Calculated properties

We ran DFT-HSE06 on hexagonal Sc2Al (P6_3/mmc, No. 194) and found that its spin moment of Sc is 0.20 μB.